| Crystal | Symmetry | Case | Functional | Remark | Result |
|---|---|---|---|---|---|
| TaHf2Te6 | C2/m | freestanding sheet, 2 layers | r2SCAN+D3(BJ) | - | mean NN distance 2.837 Å; geometric thickness (center to center of the outermost atoms) 10.56 Å; average spacing between adjacent layers 6.985 Å |
| GaZnAu2Sr | I-4m2 | - | HSE06 | - | electronic DOS in a window of about ±0.4 eV centered on the Fermi energy 0.406 states/eV per atom |
| CuClI | C2/m | sheet, 1 layer | TM | doubtful | E_vac − EF 5.64 eV |
| Ga2InSb3(110) surface | Cmc21 | 13.0 Å film | vdW-DF-cx | - | theoretical band gap 0.75 eV |
| ZnHg2STe2 | I-4m2 | - | r2SCAN | - | theoretical HOMO-LUMO energy gap ΔEHL 0.085 eV |
| Mg6STe4Se | C2 | - | HSE06 | - | average nearest-neighbor distance around Se (CN = 6) 2.814 Å; average nearest-neighbor distance around Te (CN = 6) 2.936 Å |
| InSb2O4Br | P4/mmm | neutral Sb_In, 32-atom cell, from the pure elements | SevenNet-0 (machine-learned potential) | - | E_form 1.53 eV |
| Sr2SnO4 | Cmce | Re substituting for Sn, 1 in 4 | PBEsol | doubtful: two programs disagree under PBEsol | largest atomic spin magnetic moment 1.550 Bohr magnetons |